First-principles data

Calculations on the (100) surface of Ca2MgPt2 [Immm] (4.3 Å film) with HSE06 (remark: doubtful) yield a DOS within ~0.2 eV of E<sub>F</sub> of 0.416 states/eV per atom. With SCAN+rVV10, we obtain for the (010) surface of FeAuSb4 [P21/c] (12.8 Å film) a DOS within ~0.2 eV of E<sub>F</sub> of 0.370 states/eV per atom, a spin polarisation of the electronic states near the Fermi level of 13.94 % and a highest spin moment of any atom of 1.873 μ_B. Calculations on a (0001) slab of MnIr<sub>2</sub>Al<sub>4</sub> [R-3m, no. 166] (13.4 Å film) with PBEsol yield a DOS within ~0.2 eV of E<sub>F</sub> of 0.493 states/eV per atom, a spin polarisation of the electronic states near the Fermi level of -43.52 % and a highest spin moment of any atom of 3.034 μ_B. With TM, we obtain for Fe2Co3Ni2 [C2/m] a DOS within ~0.2 eV of E<sub>F</sub> of 0.871 states/eV per atom, a spin polarisation of the electronic states near the Fermi level of -65.04 % and a highest spin moment of any atom of 2.721 μ_B. With GAM, we obtain for MoNi<sub>2</sub> [P6/mmm, no. 191] a DOS within ~0.2 eV of E<sub>F</sub> of 0.914 states/eV per atom and a mean Fermi velocity ⟨v<sub>F</sub>⟩ of 3.779 10⁵ m/s. Calculations on the (10-10) surface of Mg3ZnAl3Ge2 [P-62m] (5.8 Å film) with PBEsol yield a DOS within ~0.2 eV of E<sub>F</sub> of 0.541 states/eV per atom. Calculations on CrB-type yttrium monosilicide [Cmcm, no. 63] with PBEsol yield a DOS within ~0.2 eV of E<sub>F</sub> of 0.532 states/eV per atom and a mean Fermi velocity ⟨v<sub>F</sub>⟩ of 4.216 10⁵ m/s. Calculations on a (11-20) film of MoRuGe (about 8 Å thick (on the ordered crystal's own axes), with W for the outermost Ru) with PBEsol yield a DOS within ~0.2 eV of E<sub>F</sub> of 0.671 states/eV per atom. Calculations on a (100) slab of BaRh<sub>2</sub>GaAs [I4mm, no. 107] (8.4 Å film) with r²SCAN yield a DOS within ~0.2 eV of E<sub>F</sub> of 0.526 states/eV per atom. With r²SCAN, we obtain for the (101) surface of Ga6Sn [P4/nbm] (9.4 Å film) (remark: doubtful) a DOS within ~0.2 eV of E<sub>F</sub> of 0.407 states/eV per atom. With r²SCAN, we obtain for a (010) slab of SrZn<sub>2</sub>Al<sub>5</sub> [Immm, no. 71] (14.6 Å film) a DOS within ~0.2 eV of E<sub>F</sub> of 0.352 states/eV per atom. With PBEsol, we obtain for a (11-20) slab of NiAs-type scandium monotelluride (14.1 Å film) a DOS within ~0.2 eV of E<sub>F</sub> of 0.839 states/eV per atom. Calculations on a (10-10) slab of ZrPd<sub>4</sub>Al<sub>3</sub> [R-3m, no. 166] (5.0 Å film) with HSE06 yield a DOS within ~0.2 eV of E<sub>F</sub> of 0.296 states/eV per atom. Calculations on the (100) surface of SrRuIrGa2 [I-4m2] (10.6 Å film) with r²SCAN yield a DOS within ~0.2 eV of E<sub>F</sub> of 0.649 states/eV per atom. Calculations on a (11-20) slab of AlNbC<sub>2</sub> [R-3m, no. 166] (9.3 Å film) with mBEEF yield a DOS within ~0.2 eV of E<sub>F</sub> of 0.213 states/eV per atom. Calculations on AuCu4 [I4/mmm] with LDA yield a DOS within ~0.2 eV of E<sub>F</sub> of 0.300 states/eV per atom. Calculations on VCr<sub>3</sub> [Cmcm, no. 63] with SOGGA yield a DOS within ~0.2 eV of E<sub>F</sub> of 0.549 states/eV per atom. With HSE06, we obtain for ordered LaNiGe<sub>0.5</sub>Si<sub>0.5</sub> [P-6m2, no. 187] a DOS within ~0.2 eV of E<sub>F</sub> of 0.582 states/eV per atom. Calculations on a (100) slab of BaRh<sub>2</sub>Zn<sub>2</sub> [I4/mmm, no. 139] (9.0 Å film) with PBEsol yield a DOS within ~0.2 eV of E<sub>F</sub> of 0.651 states/eV per atom. Calculations on a (11-20) slab of Ge<sub>2</sub>Te<sub>3</sub> [R-3m, no. 166] (8.1 Å film) with mBEEF yield a DOS within ~0.2 eV of E<sub>F</sub> of 0.250 states/eV per atom. With BEEF-vdW, we obtain for a (11-20) slab of Sc<sub>2</sub>InSe [P6<sub>3</sub>/mmc, no. 194] (9.1 Å film) a DOS within ~0.2 eV of E<sub>F</sub> of 0.827 states/eV per atom. Calculations on the (010) surface plane of SrPtCuAl5 [Imm2, no. 44] (t_film = 10.9 Å) with BEEF-vdW yield a DOS within ~0.2 eV of E<sub>F</sub> of 0.388 states/eV per atom. With N12, we obtain for a (110) slab of full-Heusler TiNi<sub>2</sub>Sn (4.3 Å film) a DOS within ~0.2 eV of E<sub>F</sub> of 1.171 states/eV per atom. Calculations on a (11-20) slab of Fe<sub>2</sub>CoNi<sub>4</sub> [R3m, no. 160] (4.9 Å film) with PBEsol yield a DOS within ~0.2 eV of E<sub>F</sub> of 1.428 states/eV per atom, a spin polarisation of the electronic states near the Fermi level of -71.38 % and a highest spin moment of any atom of 2.951 μ_B. Calculations on a (11-20) slab of Ni<sub>3</sub>Fe [R-3m, no. 166] (7.4 Å film) with HSE12s (remark: doubtful: the run may have ended in a false, metastable or unconverged electronic or spin state) yield a DOS within ~0.2 eV of E<sub>F</sub> of 0.238 states/eV per atom, a spin polarisation of the electronic states near the Fermi level of 21.94 % and a highest spin moment of any atom of 3.474 μ_B. With LDA, we obtain for the (110) surface of YScPt2 [Fm-3m] (9.5 Å film) a DOS within ~0.2 eV of E<sub>F</sub> of 0.625 states/eV per atom. Calculations on a (001) slab of Ba<sub>2</sub>SnBi<sub>2</sub> [Immm, no. 71] (15.3 Å film) with HSE06 yield a DOS within ~0.2 eV of E<sub>F</sub> of 0.470 states/eV per atom. Calculations on the (100) surface of Ga3NPSb [Imm2] (5.5 Å film) with PBEsol yield a DOS within ~0.2 eV of E<sub>F</sub> of 0.209 states/eV per atom. Calculations on a (110) slab of FePd<sub>4</sub> [I4/m, no. 87] (4.3 Å film) with r2SCAN+SOC yield a DOS within ~0.2 eV of E<sub>F</sub> of 1.008 states/eV per atom, a highest spin moment of any atom of 3.533 μ_B and a magnitude of the largest atomic orbital magnetic moment of 0.043 μ_B. With v2-sregTM, we obtain for a (10-10) film of HfZr2C3 (about 11 Å thick ({211} on the underlying cubic axes), with Ge for the outermost C) a DOS within ~0.2 eV of E<sub>F</sub> of 0.264 states/eV per atom. With r2SCAN+SOC, we obtain for a (10-10) slab of TiNb<sub>2</sub>Ru<sub>3</sub> [P-3m1, no. 164] (15.2 Å film) (remark: doubtful: the cells may differ in a second way, such as a distortion that only some of them made, so their differences needn't come from the stated change) a DOS within ~0.2 eV of E<sub>F</sub> of 0.713 states/eV per atom. With PBEsol, we obtain for the (11-20) surface of YAgAl [P-6m2] (6.9 Å film) (remark: doubtful: the cells may differ in a second way, such as a distortion that only some of them made, so their differences needn't come from the stated change) a DOS within ~0.2 eV of E<sub>F</sub> of 0.888 states/eV per atom.